Computed values

According to DFT-PBEsol, AlHfNbO6 in P42nm has a compression modulus of 219 GPa. According to DFT-PBEsol, FeCoB2 in Amm2 has a compression modulus of 314 GPa. According to DFT-PBEsol, SrRhCoAs2 in I-4m2 has a compression modulus of 87 GPa. According to DFT-PBEsol, MgZrSb in I4/mmm has a compression modulus of 73 GPa. According to PET-OMAD-S (machine-learned potential), Cd3Zn3S4Se2 in C2 has a compression modulus of 63 GPa. At the DFT-PBEsol level, ordered Fr2KI0.5Cl2.5 in P-3m1 shows a compression modulus of 14 GPa. At the PET-OMat-S (machine-learned potential) level, Nb6SnPb in Pm-3 shows a compression modulus of 140 GPa. At the DFT-HSE06 level, BeCd3Se4 in P-43m shows a compression modulus of 56 GPa. At the DFT-r2SCAN level, NbVAu10 in C2/m (remark: not the ground state) shows a compression modulus of 148 GPa. At the PET-OMat-S (machine-learned potential) level, TaNbO5 in Cm shows a compression modulus of 68 GPa. According to PET-OMat-S (machine-learned potential), ordered NiSi0.125Ge0.875 in R3 has a compression modulus of 131 GPa. At the MACE-MPA-0 (machine-learned potential) level, Cs2CdPbO4 in P2/m shows a compression modulus of 69 GPa.